Within DFT-PBEsol, NbTl3S2Se2 (space group Fmm2) is found to have an average volume per atom of 28.4 Å³/atom.
RhCo (space group R-3m) was studied in DFT-PBEsol (remark: doubtful), where its density of states N(E) averaged over approximately EF ± 0.2 eV equals 1.530 states/eV per atom.
Within vdW-DF2, Mg2Zn3O5 (space group R3m) (at 4 GPa) is found to have a calculated smallest valence-to-conduction band gap at the same k-point of 1.569 eV. Experimentally, Zn0.6Mg0.4O (alloy, wurtzite, P63mc) has an optical gap of 4.35 eV (film, 298 K, direct-gap plot, excitonic edge, barrier layer, optical transmittance).
IrNbS (space group Pmn21) was studied in DFT (LDA), where its average volume per atom equals 17.4 Å³/atom.
ordered Ge0.75Si0.25O2 (space group P2/m) was studied in DFT-r2SCAN, where its shortest Si–neighbor distance in the first coordination shell equals 1.790 angstrom and its longest Si bond length in the first coordination shell equals 1.815 angstrom.
Within WC, Cd3Be2S4Te (space group I-4m2) is found to have a calculated electronic band gap of 0.31 eV.
Pb4HfGe5 (space group I-4) was studied in PET-OMat-S (machine-learned potential), where its Hill-averaged shear modulus GH equals 11.25 GPa, its Hill-averaged Young's modulus equals 30.85 GPa, its elastic stiffness constant C11 equals 51.65 GPa, its elastic stiffness constant C12 equals 33.27 GPa, its elastic stiffness constant C13 equals 34.52 GPa and its elastic stiffness constant C33 equals 49.67 GPa.
Pt7NiGeSi7 (space group Pm) was studied in DFT-PBE, where its density of states N(E) averaged over approximately EF ± 0.4 eV equals 0.279 states/eV per atom.